First-principles data

- ordered Zr1.5Ti0.5O3Se [Pm, no. 6]: DFT (LDA) ΔEf -2.96 eV atom⁻¹
- ordered Mg0.5Cd0.5Br2, two-dimensional crystal: PBE0 electron affinity χ 2.83 eV
- SnSi3CGe3 [Cm, no. 8], uniaxially strained by +1.2% along [001]: DFT-PBE strain energy Es 1.327 meV atom⁻¹, axial stress under uniaxial loading (tensile positive) 1.761 GPa
- Ga3PAs2 [Cm, no. 8], uniaxially strained by +2% along [010]: DFT-PBE calculated Eg^dir 0.427 eV
- silica [I41/amd, no. 141]: PBE+D3(BJ) one-third of the trace of the high-frequency dielectric tensor 3.264; vs experimental value: SiO2 (α-quartz, P3121): electronic permittivity 2.4
- NaMoCs2F6 [Fm-3m, no. 225], (111)-plane biaxial strain: -1.2%: HSE06@PBE calculated E_gap 4.32 eV
- MoHfGaAlO8 [Cm, no. 8], (010) biaxial strain, ε∥ = +2.4%, ε⊥ = 0: DFT-r2SCAN calculated E_gap 1.99 eV
- LiSrHfBiO6 [F-43m]: PET-OMAD-S+D3(BJ) (machine-learned potential) average volume per atom 13.5 A^3/atom
- Pb6SSe4Te [P-6m2, no. 187]: MACE-MPA-0 (machine-learned potential) average volume per atom 37.7 A^3/atom
- Nb3Ti2N5 [R-3m, no. 166], (11-20)-plane biaxial strain: +1%: AM05 N(E) within ~0.2 eV of EF 0.461 states/eV per atom
- rhombohedral perovskite potassium niobate, (0001)-plane biaxial strain: +1%: DFT-PBEsol strain energy Es 2.455 meV atom⁻¹, mean in-plane stress σ∥ (positive = tensile) 2.949 GPa
- SnGaLu [Imma, no. 74]: DFT-PBE N(E) within ~0.2 eV of EF 0.492 states/eV per atom